1. AgRhF4 (space group P2_1/c, no. 14): r2SCAN with spin–orbit coupling (remark: The undoped crystal's own electrons and holes change the coefficient by 10 μV/K or more up to 10¹⁸ per cm³ at 600 K and up to 10¹⁹ at 900 K, and the second set's often at heavier doping and lower temperature too. Those values hang on the gap, and on giving electrons and holes the same relaxation time. r2SCAN usually makes a gap too narrow. HSE06 gives these bands a gap of 2.27 eV) undoped conductivity over relaxation time (600 K) 0.0027 ×10¹⁸ per Ω m s, undoped conductivity over relaxation time (900 K) 0.068 ×10¹⁸ per Ω m s
2. Ga4GeSb2Te (space group I-42m, no. 121): HSE06 with spin–orbit coupling undoped conductivity over relaxation time (a, 600 K) 0.0029 ×10¹⁸ per Ω m s, undoped conductivity over relaxation time (a, 900 K) 0.065 ×10¹⁸ per Ω m s, undoped conductivity over relaxation time (c, 600 K) 0.0026 ×10¹⁸ per Ω m s, undoped conductivity over relaxation time (c, 900 K) 0.056 ×10¹⁸ per Ω m s
3. Ca3SbAs (space group Pmmn): HSE06 with spin–orbit coupling undoped conductivity over relaxation time (a, 600 K) 3.4e-05 ×10¹⁸ per Ω m s, undoped conductivity over relaxation time (a, 900 K) 0.0033 ×10¹⁸ per Ω m s, undoped conductivity over relaxation time (b, 600 K) 5.2e-05 ×10¹⁸ per Ω m s, undoped conductivity over relaxation time (b, 900 K) 0.0045 ×10¹⁸ per Ω m s, undoped conductivity over relaxation time (c, 600 K) 3.1e-05 ×10¹⁸ per Ω m s, undoped conductivity over relaxation time (c, 900 K) 0.0035 ×10¹⁸ per Ω m s
4. chalcopyrite InAlAs2 (space group I-42d, no. 122): r2SCAN with spin–orbit coupling undoped conductivity over relaxation time (900 K) 0.0017 ×10¹⁸ per Ω m s
5. CuPtPS2 (space group Cmc2_1, no. 36): r2SCAN with spin–orbit coupling (remark: The undoped crystal's own electrons and holes change the coefficient by 10 μV/K or more up to 10¹⁹ per cm³ at 300 K, up to 10¹⁹ at 600 K and up to 10²⁰ at 900 K, and the second set's often at heavier doping and lower temperature too. Those values, of which some even have their sign reversed, hang on the gap, and on giving electrons and holes the same relaxation time. r2SCAN usually makes a gap too narrow. HSE06 gives these bands a gap of 0.71 eV) undoped conductivity over relaxation time (c, 300 K) 0.12 ×10¹⁸ per Ω m s, undoped conductivity over relaxation time (c, 600 K) 1.0 ×10¹⁸ per Ω m s, undoped conductivity over relaxation time (c, 900 K) 2.8 ×10¹⁸ per Ω m s
6. TiGeO4 (space group P2_1/c, no. 14): r2SCAN with spin–orbit coupling undoped conductivity over relaxation time (900 K) 3.3e-05 ×10¹⁸ per Ω m s
7. Sn5TeSe4 (space group C2/m, no. 12): HSE06 with spin–orbit coupling undoped conductivity over relaxation time (best conducting, 300 K) 0.34 ×10¹⁸ per Ω m s, undoped conductivity over relaxation time (best conducting, 600 K) 3.2 ×10¹⁸ per Ω m s, undoped conductivity over relaxation time (best conducting, 900 K) 8.3 ×10¹⁸ per Ω m s, undoped conductivity over relaxation time (second, 300 K) 0.30 ×10¹⁸ per Ω m s, undoped conductivity over relaxation time (second, 600 K) 2.9 ×10¹⁸ per Ω m s, undoped conductivity over relaxation time (second, 900 K) 7.9 ×10¹⁸ per Ω m s
8. Be2SnGeP4 (space group I-4, no. 82): r2SCAN with spin–orbit coupling undoped conductivity over relaxation time (a, 600 K) 0.00011 ×10¹⁸ per Ω m s, undoped conductivity over relaxation time (a, 900 K) 0.0088 ×10¹⁸ per Ω m s, undoped conductivity over relaxation time (c, 600 K) 5.8e-05 ×10¹⁸ per Ω m s, undoped conductivity over relaxation time (c, 900 K) 0.0050 ×10¹⁸ per Ω m s
9. ZnIn2TeSe3 (space group P1, no. 1): HSE06 with spin–orbit coupling undoped conductivity over relaxation time (900 K) 0.00025 ×10¹⁸ per Ω m s
10. Ca2Ir2Si (space group C2/c, no. 15): HSE06 with spin–orbit coupling undoped conductivity over relaxation time (third, 300 K) 43 ×10¹⁸ per Ω m s, undoped conductivity over relaxation time (third, 600 K) 42 ×10¹⁸ per Ω m s, undoped conductivity over relaxation time (third, 900 K) 41 ×10¹⁸ per Ω m s
11. Na2MgPb (space group P6_3/mmc, no. 194): r2SCAN with spin–orbit coupling (remark: The undoped crystal's own electrons and holes change the coefficient by 10 μV/K or more up to 10²⁰ per cm³ at 300 K, up to 10²⁰ at 600 K and up to 10²⁰ at 900 K, and the second set's often at heavier doping and lower temperature too. Those values, of which some even have their sign reversed, hang on the overlap, and on giving electrons and holes the same relaxation time. r2SCAN can close a real gap. HSE06 gives these bands no gap) undoped conductivity over relaxation time (a, 300 K) 25 ×10¹⁸ per Ω m s, undoped conductivity over relaxation time (a, 600 K) 26 ×10¹⁸ per Ω m s, undoped conductivity over relaxation time (a, 900 K) 28 ×10¹⁸ per Ω m s, undoped conductivity over relaxation time (c, 300 K) 5.9 ×10¹⁸ per Ω m s, undoped conductivity over relaxation time (c, 600 K) 7.0 ×10¹⁸ per Ω m s, undoped conductivity over relaxation time (c, 900 K) 9.3 ×10¹⁸ per Ω m s
12. SrInAs (space group Pnma, no. 62): HSE06 with spin–orbit coupling undoped conductivity over relaxation time (c, 300 K) 26 ×10¹⁸ per Ω m s, undoped conductivity over relaxation time (c, 600 K) 29 ×10¹⁸ per Ω m s, undoped conductivity over relaxation time (c, 900 K) 33 ×10¹⁸ per Ω m s
13. CdZnO2 (space group Pmn2_1, no. 31): r2SCAN with spin–orbit coupling (remark: The undoped crystal's own electrons and holes change the coefficient by 10 μV/K or more up to 10¹⁹ per cm³ at 600 K and up to 10²⁰ at 900 K, and the second set's often at heavier doping and lower temperature too. Those values, of which some even have their sign reversed, hang on the gap, and on giving electrons and holes the same relaxation time. r2SCAN usually makes a gap too narrow. HSE06 gives these bands a gap of 1.47 eV) undoped conductivity over relaxation time (a, 300 K) 0.0016 ×10¹⁸ per Ω m s, undoped conductivity over relaxation time (a, 600 K) 0.17 ×10¹⁸ per Ω m s, undoped conductivity over relaxation time (a, 900 K) 0.90 ×10¹⁸ per Ω m s, undoped conductivity over relaxation time (b, 300 K) 0.0019 ×10¹⁸ per Ω m s, undoped conductivity over relaxation time (b, 600 K) 0.19 ×10¹⁸ per Ω m s, undoped conductivity over relaxation time (b, 900 K) 1.0 ×10¹⁸ per Ω m s
14. AuGeP (space group C2, no. 5): r2SCAN with spin–orbit coupling (remark: The undoped crystal's own electrons and holes change the coefficient by 10 μV/K or more up to 10¹⁸ per cm³ at 600 K and up to 10¹⁹ at 900 K, and the second set's often at heavier doping and lower temperature too. Those values hang on the gap, and on giving electrons and holes the same relaxation time. r2SCAN usually makes a gap too narrow. HSE06 gives these bands a gap of 0.57 eV) undoped conductivity over relaxation time (third, 300 K) 0.00049 ×10¹⁸ per Ω m s, undoped conductivity over relaxation time (third, 600 K) 0.079 ×10¹⁸ per Ω m s, undoped conductivity over relaxation time (third, 900 K) 0.71 ×10¹⁸ per Ω m s
15. Ag2ZnSiTe4 (space group I-42m, no. 121): HSE06 with spin–orbit coupling undoped conductivity over relaxation time (a, 600 K) 0.0016 ×10¹⁸ per Ω m s, undoped conductivity over relaxation time (a, 900 K) 0.040 ×10¹⁸ per Ω m s, undoped conductivity over relaxation time (c, 600 K) 0.0012 ×10¹⁸ per Ω m s, undoped conductivity over relaxation time (c, 900 K) 0.030 ×10¹⁸ per Ω m s
16. CuHg2BS4 (space group I-4, no. 82): r2SCAN with spin–orbit coupling (remark: The undoped crystal's own electrons and holes change the coefficient by 10 μV/K or more up to 10¹⁹ per cm³ at 600 K and up to 10²⁰ at 900 K, and the second set's often at heavier doping and lower temperature too. Those values, of which some even have their sign reversed, hang on the gap, and on giving electrons and holes the same relaxation time. r2SCAN usually makes a gap too narrow. HSE06 gives these bands a gap of 1.27 eV) undoped conductivity over relaxation time (300 K) 0.00033 ×10¹⁸ per Ω m s, undoped conductivity over relaxation time (600 K) 0.074 ×10¹⁸ per Ω m s, undoped conductivity over relaxation time (900 K) 0.58 ×10¹⁸ per Ω m s